First-principles data

HT-TiPtGe (001) [#62], 7.5 Å thick film by DFT-PBEsol → surface energy σ 2.12 J/m2
Sr₄Mg₃Ag intermetallic [#123], (110) surface plane, 8.6 Å thick film by PET-OMAD-S (machine-learned potential) → surface energy σ 0.42 J/m2
TaPt8 [I4/mmm], (110) surface, 11.8 Å film by DFT-r2SCAN → surface energy σ 1.86 J/m2
Au₄In₂Sb (gold indium antimonide) [#166], (101̄1) surface plane, 9.3 Å thick film by OFR2 (remark: doubtful: it includes the strain energy of another functional's geometry) → surface energy σ 0.53 J/m2
AgCu3 [P4/mmm], (110) surface, 9.5 Å film by MACE-MPA-0 (machine-learned potential) → surface energy σ 1.11 J/m2
IrNi₂ intermetallic [#139], (001) surface plane, 15.4 Å thick film by PET-OMAD-S (machine-learned potential) → surface energy σ 2.27 J/m2
Zn₂AlNO₂ (100) [#36], 9.5 Å thick film by MACE-MPA-0 (machine-learned potential) → surface energy σ 0.83 J/m2
Cd₄HgS₄Te (100) [#44], 8.5 Å thick film by r2SCAN+D3(BJ)+SOC (remark: doubtful: it includes the strain energy of another functional's geometry) → surface energy σ 0.46 J/m2